Ca4N2ClI [#166] by r2SCAN+SOC → effective mass of electrons 0.59 m0
Ca2MgAg3 [#164] by HSE → density of states within about 0.4 eV of the Fermi energy 0.451 states/eV per atom
(0 1 0) Sc2NiAs surface [#38], 5.5 Å slab by DFT-LDA (remark: doubtful: it includes the strain energy of another functional's geometry) → surface energy σ 1.86 J m-2
Ti6TaSiC4 [P-6m2], neutral Ta vacancy, 48-atom cell by DFT-LDA → density of states within about 0.4 eV of the Fermi energy 0.427 states/eV per atom
TiTa2Mo6 [#162] by r²SCAN → unit-cell edge length a 7.725 Å, lattice parameter c 2.808 Å, ρ 11.28 g/cm^3, avg. NN distance rNN 2.719 Å, shortest interatomic distance d_min 2.703 Å
A15 triniobium germanide [#223], Ag_{Nb}, site fraction 1/24 by GGA-PBEsol → density of states within about 0.4 eV of the Fermi energy 0.889 states/eV per atom
Ir2Pt, thin (010)-oriented layer, approximately 12 Å thick, with Co on the outermost Ir sites by PBEsol+SOC → density of states within about 0.2 eV of the Fermi energy 1.438 states/eV per atom, maximum spin magnetic moment on a single atom 1.617 μB, largest magnitude of the atomic orbital moment μL 0.115 μB
(1 0 0) Na2InGaSe4 surface [#82], 16.8 Å slab by HSE → surface energy σ 0.43 J m-2